{"compound": "Si(100)-(2×1) with coadsorbed OH and H (one pair per dimer, all OH along one edge of the dimer row)", "system": "band of the skeletal bend at N bonded to two C and Hf (mixed with the skeletal bend at Hf bonded to three N and O; 2 modes per cell) at the reacting site after the step O-H* + Hf(NEtMe)4 → O-Hf(NEtMe)3* + HNEtMe, 1.2 nm² supercell", "method": "r²SCAN+rVV10", "remark": "the product may have lower forms", "intensity-weighted harmonic frequency ΣI_iω_i/ΣI_i [1/cm]": 436, "harmonic freq. (deuterated, H → D) [1/cm]": 395}
{"compound": "thermal AB-cycle ALD of WSi2 (A = W(CO)6, B = SiH3Cl) on Si-terminated tetragonal WSi2(112)", "system": "doses: 10 Pa for 2 s then 100 Pa for 10 s, with 5 s purges", "method": "a mean-field microkinetic model on r²SCAN+rVV10//rev-vdW-DF2 (worse than guessing on published processes)", "remark": "this model missed its lab check; growth from the precursor alone may be false; the model has no sink for the precursor's carbon, so any that stays limits growth; some by-products' volatility is assumed; saturation is unsure, as dense layers rebuild the surface; unlimited, CVD-like growth from an endless supply of gas, off the film's composition, with solid WC favoured", "net GPC (Si, 300 °C) [atoms/nm²]": 0.15, "net GPC (W, 300 °C) [atoms/nm²]": 1.2, "net GPC (Si, 400 °C) [atoms/nm²]": 3.0, "net GPC (W, 400 °C) [atoms/nm²]": 17}
{"compound": "CH3CH* → CH3C* + H* on Al/Ir-terminated IrAl(110)", "method": "harmonic transition-state theory on RPBE//rev-vdW-DF2", "200 °C forward rate constant, log10(k/s⁻¹)": 7.0, "300 °C forward rate constant, log10(k/s⁻¹)": 8.1, "400 °C forward rate constant, log10(k/s⁻¹)": 8.8, "log10 of the reverse reaction rate per site in s⁻¹ at unit coverages and 300 °C": 1.2}
{"compound": "AlN(0001) with 0.75 ML NH2 and 0.25 ML NH3 on the top-layer Al sites", "system": "etch step *Al + *NH2 + HF(g) + HF(g) → *Al-F + HF(g) + NH3(g) (HF turning NH2 into NH3, with a second HF as the proton's relay), 1.00 nm² supercell", "method": "RPBE//r²SCAN+rVV10", "remark": "not checked against measurements; includes a rearrangement after desorption; the polar slab has an unscreened field", "desorption energy E_des of both gas-phase products [eV]": -2.63}